Relaxed structures from a DFT study of the aqueous cleavage of the Si-O bond of Si(CH3)(OH)2-OH (a cluster model of a low-k organosilicate) by water (helped by H3PO4); 3 further explicit waters

They can include metastable forms and fragments. Learned potentials proposed many of the starting structures.

The reactants' complex (1 C, 17 H, 11 O, 1 P and 1 Si atoms, singlet), relaxed in B3LYP-D4 in a continuum of water:
31
pbc="F F F"
C 2.215 -0.936 3.208
Si 0.947 -0.464 1.959
O -0.166 0.544 2.592
O 1.633 0.211 0.609
O 0.134 -1.813 1.418
O -1.993 -1.638 -0.279
O -0.838 0.016 -3.596
P -0.278 0.656 -2.281
O 0.756 -0.411 -1.761
O -1.447 0.717 -1.218
O 0.273 2.014 -2.508
O 1.463 2.796 -0.115
O -1.882 -2.294 -3.007
O -1.088 2.477 0.99
H 1.74 -1.361 4.106
H 2.805 -0.056 3.51
H 2.906 -1.689 2.795
H -0.56 1.263 2.022
H 1.673 1.197 0.479
H 0.638 -2.627 1.261
H -2.816 -1.749 0.222
H -1.253 -1.778 0.365
H -1.271 -0.896 -3.45
H 1.127 -0.222 -0.838
H -1.73 -0.182 -0.837
H 2.196 3.428 -0.162
H 1.152 2.653 -1.04
H -2.784 -2.422 -3.341
H -1.975 -2.208 -2.031
H -0.214 2.828 0.715
H -1.36 1.944 0.215

The products' complex (1 C, 17 H, 11 O, 1 P and 1 Si atoms, singlet), relaxed in B3LYP-D4 in a continuum of water:
31
pbc="F F F"
C 3.716 -1.421 -0.743
Si 2.123 -0.542 -0.485
O 1.961 -0.151 1.095
O 2.04 0.924 -1.288
O -1.767 -0.831 1.937
O -1.217 -0.302 -2.138
O 0.438 2.83 -0.32
P -0.812 2.236 0.46
O -1.398 3.527 1.195
O -0.326 1.22 1.478
O -1.884 1.766 -0.483
O 0.874 -1.474 -1.021
O -3.681 -0.046 0.42
O -0.607 -2.825 0.83
H 3.711 -2.392 -0.221
H 4.56 -0.826 -0.358
H 3.884 -1.61 -1.815
H 1.148 0.365 1.332
H 2.032 0.926 -2.258
H -2.602 -0.616 1.383
H -1.463 0.478 -1.58
H -1.158 -0.012 1.79
H 1.052 2.143 -0.71
H -0.833 3.881 1.903
H -1.002 0.066 -3.008
H -0.028 -3.303 1.444
H 0.093 -1.022 -1.462
H -4.414 0.376 0.895
H -3.131 0.698 0.058
H -1.301 -1.646 1.513
H -0.005 -2.418 0.157

An intermediate (1 C, 17 H, 11 O, 1 P and 1 Si atoms, singlet), relaxed in B3LYP-D4 in a continuum of water:
31
pbc="F F F"
C 0.774 0.184 -3.296
Si 0.183 0.022 -1.547
O -0.03 1.387 -0.633
O -0.287 -1.419 -0.928
O -1.667 0.199 -2.158
O 1.99 -0.259 -0.88
O 0.022 -0.281 3.08
P 1.109 -1.191 2.366
O 0.458 -2.228 1.495
O 1.863 -1.853 3.615
O 2.157 -0.341 1.677
O -3.387 -0.557 -0.271
O 1.849 2.29 1.085
O -1.714 0.866 1.509
H 0.236 0.995 -3.81
H 1.853 0.384 -3.367
H 0.564 -0.75 -3.842
H 0.716 1.744 -0.081
H 0.056 -1.743 -0.052
H -2.358 -0.064 -1.478
H 2.669 0.356 -1.203
H 2.11 -0.326 0.137
H -0.676 0.122 2.46
H -1.93 1.061 -2.522
H 1.317 -2.47 4.131
H -4.307 -0.26 -0.362
H -3.437 -1.526 -0.211
H 1.405 2.809 1.773
H 1.993 1.397 1.482
H -2.378 0.29 1.076
H -1.154 1.162 0.754
